Computed values

Crystal	Space group	System	Functional	Remark	Surface energy [J/m2]
SrAgIn (10-10)	P-62m, no. 189	t_film = 6.7 Å	vdW-DF-cx	doubtful: it includes the strain energy of another functional's geometry	0.94
CoPdNi (001)	C2/m, no. 12	t_film = 10.1 Å	r2SCAN+rVV10	doubtful: it includes the strain energy of another functional's geometry	2.24
Pd4Si	P4/nbm	(101) surface, 9.1 Å film	PBEsol	-	1.70
LaPdZnGa2	I-4m2	(100) surface, 6.5 Å film	HSE12s	doubtful: it includes the strain energy of another functional's geometry	1.20
Sr4CaTe5	I4/mmm	(110) surface, 13.1 Å film	LDA	doubtful: it includes the strain energy of another functional's geometry	0.43
CaTa2O6	C2/m	(010) surface, 5.7 Å film	r²SCAN	-	1.14
WMo2Cr (110)	P4/mmm, no. 123	t_film = 8.7 Å	r²SCAN	-	3.17
CaAuAgIn (110)	F-43m, no. 216	t_film = 7.3 Å	r²SCAN	-	0.69